Crystal  Space group  Theory  Remark  Electron band mass [m_0]
ordered MgTe0.25Se0.75  P-43m, no. 215  r2SCAN+D3(BJ)  -  0.25
GeO7ScSiY  P1, no. 1  optB86b-vdW  -  0.53
Cd6Mg2S3Se5  Cm, no. 8  LDA  -  0.11
Bi2SSb2SeTe4  Cm, no. 8  r2SCAN+rVV10  -  0.16
AgBi2BrS3  P21/m, no. 11  PBEsol  -  0.30
AsO14P3Si2  P1, no. 1  PBE  -  0.74
Nb2O10TaV  Pm, no. 6  PBEsol  doubtful  1.73
HfS6Sr2Zr  I4/m, no. 87  LDA  -  0.33
GeHf2O8Si  C2/m, no. 12  LDA  -  0.42
Cd6HgSe8Zn  P1, no. 1  r²SCAN  -  0.08
GeS2Se2Sn  C2, no. 5  PBEsol+D3(BJ)  -  0.25
F3KRb2  C2/c, no. 15  r²SCAN  -  0.50